Simulation summary

formula  symmetry  method  result
MgIrNbO6  No. 102  r2SCAN meta-GGA  magnitude of e²qQ/h at the Ir site 493 MHz; highest zero-field quadrupole resonance frequency of the Ir nuclei 249 MHz
MgIr2Al2  P4/mbm  r2SCAN meta-GGA  magnitude of e²qQ/h at the Ir site 503 MHz; highest zero-field quadrupole resonance frequency of the Ir nuclei 267 MHz
K2HgF5  No. 15  r2SCAN meta-GGA  magnitude of e²qQ/h at the Hg site 131 MHz; highest zero-field quadrupole resonance frequency of the Hg nuclei 71.4 MHz
NaAuS2  No. 14  r2SCAN meta-GGA  magnitude of e²qQ/h at the Au site 289 MHz; highest zero-field quadrupole resonance frequency of the Au nuclei 146 MHz
Hf3Ir2AuAl3  P-62m  r2SCAN meta-GGA  magnitude of e²qQ/h at the Ir site 874 MHz; highest zero-field quadrupole resonance frequency of the Ir nuclei 437 MHz; principal EFG component V_zz at the Au site 28.6 ×10²¹ V/m²; Au quadrupolar asymmetry parameter η_Q 0.00; magnitude of e²qQ/h at the Au site 378 MHz; highest zero-field quadrupole resonance frequency of the Au nuclei 189 MHz
CrMnIr2  No. 123  r2SCAN meta-GGA  magnitude of e²qQ/h at the Mn site 3.20 MHz; highest zero-field quadrupole resonance frequency of the Mn nuclei 0.961 MHz; principal EFG component V_zz at the Ir site 8.47 ×10²¹ V/m²; Ir quadrupolar asymmetry parameter η_Q 0.24; magnitude of e²qQ/h at the Ir site 167 MHz; highest zero-field quadrupole resonance frequency of the Ir nuclei 84.4 MHz
Ba4Os6O18Cl  No. 197  r2SCAN meta-GGA  magnitude of e²qQ/h at the Os site 228 MHz; highest zero-field quadrupole resonance frequency of the Os nuclei 114 MHz
Ir2HfAl  I4/mmm  r2SCAN meta-GGA  magnitude of e²qQ/h at the Hf site 161 MHz; highest zero-field quadrupole resonance frequency of the Hf nuclei 34.4 MHz
Sr2AuZnSn2  P-6m2  r2SCAN meta-GGA  magnitude of e²qQ/h at the Au site 352 MHz; highest zero-field quadrupole resonance frequency of the Au nuclei 176 MHz
Sc4CoAu  No. 15  r2SCAN meta-GGA  magnitude of e²qQ/h at the Au site 270 MHz; highest zero-field quadrupole resonance frequency of the Au nuclei 137 MHz
La2Pd4AuSb3  P-4m2  r2SCAN meta-GGA  magnitude of e²qQ/h at the Au site 211 MHz; highest zero-field quadrupole resonance frequency of the Au nuclei 106 MHz
Mg2Hg2RuO6  No. 12  r2SCAN meta-GGA  magnitude of e²qQ/h at the Hg site 644 MHz; highest zero-field quadrupole resonance frequency of the Hg nuclei 323 MHz